Computed values

When the gas-phase dissociation CFClBrI⁺ → CFClBr + I⁺ is calculated with ωB97M-V//ωB97X-D3(BJ) (remark: not checked against measurements), the fragmentation energy at 0 K is 2.41 eV.
We ran r²SCAN+rVV10 on the reaction Si2H6(g) + H* → SiH3* + SiH4(g) (exchange with a surface group; the molecule's Si atom gives one of its own H atoms to the leaving group, and takes the surface's) at a surface Si atom at a step's edge on hydrogen-terminated Si(001)-2×1 surface with SB steps in the non-rebonded configuration (slab model with a 4.73 nm² lateral cell) and found that its TS distance between the two Si atoms that become bonded is 3.06 Å, its TS bond distance Si-H, shorter of the two bonds formed in the reaction is 1.56 Å, its TS bond distance Si-H, longer of the two bonds formed in the reaction is 2.21 Å, its d(Si–Si) at the TS (bond cleaved) is 2.61 Å, its TS bond length of the shorter of the two Si–H bonds that are cleaved is 1.52 Å and its TS bond length of the longer of the two Si–H bonds that are cleaved is 1.82 Å.
When a 5-layer stack of WSe2 in AbA CaC BcB CbC BcB stacking (stacking order: bottom → top, anions: uppercase) is calculated with optB86b-vdW (remark: not checked against measurements), the ⟨φ⟩_2 − ⟨φ⟩_1 (layer averages of the electrostatic potential at the atoms, numbered from the lowest layer) is 58.5 mV, the ⟨φ⟩_3 − ⟨φ⟩_2 (layer averages of the electrostatic potential at the atoms, numbered from the lowest layer) is 50.1 mV, the ⟨φ⟩_4 − ⟨φ⟩_3 (layer averages of the electrostatic potential at the atoms, numbered from the lowest layer) is 0.5 mV and the ⟨φ⟩_5 − ⟨φ⟩_4 (layer averages of the electrostatic potential at the atoms, numbered from the lowest layer) is -8.8 mV.
When the P + Ge system (two neutral atoms in free space) (lowest-energy electronic solution found) is calculated with scalar-relativistic r²SCAN, the ΔE from the lowest to the next-lowest electronic configuration found at R = 0.25 Å is 0.02 eV, the ΔE from the lowest to the next-lowest electronic configuration found at R = 0.3 Å is 0.44 eV, the ΔE from the lowest to the next-lowest electronic configuration found at R = 0.35 Å is 0.97 eV, the ΔE from the lowest to the next-lowest electronic configuration found at R = 0.4 Å is 0.86 eV, the ΔE from the lowest to the next-lowest electronic configuration found at R = 0.6 Å is 0.38 eV and the ΔE from the lowest to the next-lowest electronic configuration found at R = 1.8 Å is 0.77 eV.
When solid Cd(Me)2 (molecular crystal, space group P21/c, Z = 4 in the primitive cell) is calculated with r²SCAN+rVV10//rev-vdW-DF2 (remark: the same calculation in rev-vdW-DF2 missed its lab check on differences between like compounds; melting and decomposition are ignored), the base-10 logarithm of the vapor pressure in Pa at -100 °C is -5.4, the base-10 logarithm of the vapor pressure in Pa at -50 °C is -1.2, the base-10 logarithm of the vapor pressure in Pa at 0 °C is 1.4, the base-10 logarithm of the vapor pressure in Pa at 25 °C is 2.4 and the sublimation temperature at 1 Torr vapor pressure is 291 K.
We ran PBEsol on r²SCAN+rVV10 geometries on a substrate-free Hf0.5Zr0.5O2 film with a thickness of 4 cation layers, cut parallel to the (010) plane of the polar Pca21 crystal (2 H2O adsorbed for every 27 Å² of each face, alternately stacked Hf and Zr planes, polar direction parallel to c) (remark: not checked against measurements; sensitive to the arrangement of H) and found that its absolute vacuum-level difference between the two surfaces is 0.00 eV.
When N solute at the fcc Cu Σ5 (001) twist boundary (1.56 solutes per nm² of boundary) is calculated with GGA-PBEsol (remark: the same calculation in r2SCAN missed its lab check), the impurity segregation energy at its preferred segregation site, relative to its preferred site in bulk copper (negative if bound) is -0.65 eV.
When cleavage of the InBr3–C2H4 bond in gas-phase InBr3(C2H4) is calculated with B2GP-PLYP-D3(BJ)//ωB97X-D3(BJ) (remark: not checked against measurements), the bond dissociation energy at 0 K is 0.54 eV.
We ran HSE06 on Mg on Si's site next to a vacancy of N in β-Si3N4 (space group P63/m) (on the N site with 3 Si neighbours at a mean 1.73 Å, net spin 0 μB at charge +1 and 1 μB at charge 0) (remark: one charge is never the lowest (negative U); from an extrapolated curve; such barriers missed their lab check, and real ones can be far lower) and found that its classical barrier for electron capture at charge state +1 (configuration-coordinate diagram) is 0.53 eV.
When Pb on the C site in 4H-SiC (space group No. 186) (4H polytype, hexagonal C site, neutral charge state, defect concentration 1 × 10²⁰ cm⁻³, orientationally averaged) is calculated with HSE06 (partly with r²SCAN force constants) + T-matrix and Boltzmann transport (remark: the same calculation in r2SCAN missed its lab check; from a small supercell, whose images affect the defect strongly), the lattice thermal conductivity reduction at 300 K is 73 % and the increase in inverse thermal conductivity at 300 K is 5.8 m K/kW.
We ran r²SCAN+rVV10 on the etch step (*O)3Si(CH3) + H2O(g) → (*O)3Si(OH) + CH4(g) (H2O replacing CH3) on α-cristobalite SiO2(101) with 4.9 Si-CH3 per nm² (simulation box with 1.63 nm² in-plane area) (remark: charges from the smooth valence density) and found that its net atomic charge of the reacting Si in the TS from Bader analysis is 3.19 e, its net atomic charge of the reacting C in the TS from Bader analysis is -0.62 e, its net atomic charge of the reacting O in the TS from Bader analysis is -1.38 e and its net atomic charge of the reacting H in the TS from Bader analysis is 0.43 e.
When an ordered monolayer of the phosphonic acid C8H19O3P (R-PO(OH)2 → RPO3H* + ½ H2, R = octyl) on pristine Co(0001) (3.81 molecules per square nanometre, with 1 in the computational cell) is calculated with rev-vdW-DF2, the number of gauche defects in the tails is 0 per cell, the average number of molecule–surface bonds is 3 per molecule and the average O–Co bond length (molecule–surface) is 2.13 Å.
We ran r²SCAN on an H atom (of a hydroxyl; nearest O at 1.008 and 1.64 Å; its O has Ga at 1.89 Å (which has 4 O), Ga at 2.05 Å (5 O)) at interstitial H (charge -1; as a hydroxyl; nearest metals Ga at 2.3 Å, Ga at 2.5 Å, Ga at 2.6 Å, Zn at 3.1 Å and Zn at 3.1 Å) in a-Ga-Zn-O (cation ratio Ga:Zn = 1:2) (remark: such values missed their lab check, which had only other elements; a learned potential made the glass; metals trap two of the electrons, and in HSE06 such forms are almost never as stable as charge +1) and found that its ²H quadrupole coupling C_Q (eQV_zz/h) is 0.177 MHz and its asymmetry parameter η of the electric field gradient tensor is 0.10.
We ran LAK on r²SCAN geometries on an H atom (neighbours Zn at 1.64 Å (which has 4 O), Zn at 1.66 Å (3 O); nearest O at 2.38 and 2.42 Å) at interstitial H (charge -1; as H on metal; nearest metals Zn at 1.6 Å, Zn at 1.7 Å, Zn at 2.7 Å, Zn at 2.7 Å and Zn at 2.8 Å) in a-In-Zn-O (cation ratio In:Zn = 1:5) (remark: such values missed their lab check, which had only other elements; a learned potential made the glass; usually not the lowest form at this charge; the sign means little, as η is near 1) and found that its ²H quadrupole coupling C_Q (eQV_zz/h) is 0.048 MHz and its asymmetry parameter η of the electric field gradient tensor is 0.95.
We ran scalar-relativistic CCSD(T) on an isolated pair of neutral Ar and Cu atoms (lowest electronic state found, classical scattering by the repulsive part of the potential, by centre-of-mass energy) (remark: not checked against measurements) and found that its diffusion cross section at 100 eV is 3.15 Å², its diffusion cross section at 300 eV is 1.85 Å², its diffusion cross section at 1000 eV is 0.988 Å² and its diffusion cross section at 3000 eV is 0.476 Å².
When an O atom (bonded to 1 In, 1 Ga and 2 Zn at 1.90 to 2.30 Å) in amorphous InGaZnO4 quenched at 3 K/ps (defect-free quenched configuration #3) is calculated with r²SCAN (remark: such values missed their lab check; a learned potential made the glass), the ¹⁷O C_Q is -3.20 MHz and the asymmetry parameter η of the electric field gradient tensor is 0.72.
When polar orthorhombic (Pca21) ZrO2 with Sr on 3.12% of the cation sites and W on 3.12% of the cation sites (stress-free, one quasi-random Zr30SrWO64 cell) is calculated with r²SCAN (remark: not checked against measurements), the isotropic aggregate bulk modulus, (KV + KR)/2 is 178 GPa and the Hill average of the shear modulus, μH is 97 GPa.
We ran GGA-PBEsol on ZrO2:Mg (Pca2₁, 3.12% cation-site substitution, 1.56% of O sites vacant for charge balance) ((111) film, -3% biaxial strain, one Zr31MgO63 SQS) (remark: not checked against measurements) and found that its calculated E_gap (counting any defect levels) is 3.6 eV.
We ran HISS on Li on Zr's site in monoclinic ZrO2 (space group P21/c) (net spin 0 μB at charge -1 and 1 μB at charge -2) (remark: one charge is never the lowest (negative U); one vibration describes it poorly; the host also self-traps holes; from an extrapolated curve; such barriers missed their lab check, and real ones can be far lower) and found that its hole capture barrier from Marcus theory (initial charge state -2) is 0.15 eV.
We ran rev-vdW-DF2 on Rh(111) with adsorbed cyclo-CH2CH2CH2CH2CH2CH (remark: this method missed its lab check) and found that its formation energy referenced to gas-phase CH4 and H2 is 3.64 eV.
When wurtzite Al0.75Sc0.25N with substitutional Hf (2.08% of cations) and substitutional C (2.08% of anions) (zero stress, one Al35Sc12HfCN47 special quasirandom structure (SQS)) is calculated with HSE06 (remark: not checked against measurements), the cell parameter a is 3.239 Å and the lattice parameter c is 4.988 Å.
When the substitution of Cl⁻ for H2O in [IrCl2(H2O)4]⁺ to form [IrCl3(H2O)3] in aqueous solution is calculated with ωB97M-V/SMD//B3LYP-D4 with no outer waters (remark: this method missed its lab check; the method's mean absolute error on like measurements is 8.1 log units), the common logarithm of the equilibrium binding constant at 25 °C is 12.2 and the standard reaction Gibbs energy at 25 °C is -69.9 kJ/mol.
We ran r²SCAN on r²SCAN+rVV10 geometries on the reaction Nb-O + H2O → Nb-OH + H-O of one molecule with one Nb-O bond in non-crystalline Nb2O5 (one bond chosen as representative, 2 Å long, coordination 6 O at the attacked Nb and 2 Nb at the leaving O, angle at that O 163°) (remark: not checked against measurements; a learned potential made the glass; other bonds change too; the search is unsure in glasses with a metal) and found that its relative energy ΔE of the reactant complex (free gas + empty glass = 0) is -0.62 eV.
We ran r²SCAN+rVV10 on the reaction Hf(NMe2)4 → Hf(NMe2)3* + NMe2* (Hf(NMe2)4 = tetrakis(dimethylamido)hafnium) at a full inhibitor layer of pyridine (bound by pyridine → C5H4N* + ½ H2; 4.6 per nm²) on bare Mo(110) surface (1.54 nm² of surface per supercell) (remark: not checked against measurements) and found that its reaction energy from the separated reactants to the adsorbed products is 1.04 eV.
We ran B3LYP-D4/C-PCM with no outer waters on [Ce(O2)(H2O)6]²⁺ in aqueous solution (distorted dodecahedral, singlet, ligand bound by 2 O; ligand, in any protonation state: peroxide) (remark: a structure keeps a stray imaginary mode) and found that its max. harmonic vib. freq. is 3829 1/cm.
We ran r²SCAN+rVV10 on Te-doped tetragonal ZrO2 (P42/nmc) with 3.12% of the cation sites substituted (zero stress, one Zr31TeO64 special quasirandom structure (SQS)) (remark: not checked against measurements) and found that its ε∞ (mean) is 5.18.
When an H atom (neighbours In at 1.80 Å (which has 4 O), In at 1.82 Å (5 O); nearest O at 2.53 and 2.58 Å; H at 2.25 Å) at an O vacancy holding two H (charge 0; as two H on metals; the missing O was bonded to 4 In; nearest metals In at 2.1 Å, In at 2.2 Å, In at 2.2 Å, In at 2.3 Å and Zn at 3.5 Å) in a-In-Zn-O (cation ratio In:Zn = 1:1) is calculated with HSE06 on r²SCAN geometries (remark: such values missed their lab check, which had only other elements; a learned potential made the glass), the ²H quadrupole coupling C_Q (eQV_zz/h) is 0.094 MHz and the asymmetry parameter η of the electric field gradient tensor is 0.01.
When HfO2:Y (Pca2₁, 6.25% cation-site substitution, 1.56% of O sites vacant for charge balance) ((111) film, -1% biaxial strain, one Hf30Y2O63 SQS) is calculated with LDA (remark: not checked against measurements), the cell parameter a is 5.167 Å, the unit-cell edge b is 4.975 Å and the lattice parameter c is 5.019 Å.
When the gas-phase dissociative electron attachment e⁻ + TeO2(OH)2 → TeO(OH)2 + O⁻ is calculated with B2GP-PLYP-D3(BJ)//ωB97X-D3(BJ) (remark: not checked against measurements), the minimum energy thermochemically required for the reaction at 0 K is 0.68 eV.
When the gas-phase reaction S(OH)2 → S(OH) + OH is calculated with ωB97M-V//PBE0-D3(BJ) (remark: not checked against measurements), the bond dissociation enthalpy, ΔH_298 is 312.8 kJ/mol, the ΔrG (298 K, 1 bar) is 267 kJ/mol, the ΔrG (500 K, 1 bar) is 235 kJ/mol and the ΔrG (700 K, 1 bar) is 204 kJ/mol.
When the reaction Hf(N(CH3)2)2(NH)* + H* → Hf(N(CH3)2)(NH)* + HN(CH3)2* on Hf/N-terminated HfN(100) is calculated with RPBE//rev-vdW-DF2 (remark: this method puts whole depositions too far uphill; the program warned about an electronic state), the ΔEr (each adsorbed species calculated separately) is 0.80 eV.
We ran LDA on Hf0.5Zr0.5O2:Er (Pca2₁, 12.5% cation-site substitution, 3.12% of O sites vacant for charge balance) (zero stress, one Hf14Zr14Er4O62 special quasirandom structure (SQS)) (remark: not checked against measurements) and found that its isotropic aggregate bulk modulus, (KV + KR)/2 is 224 GPa and its Hill average of the shear modulus, μH is 91 GPa.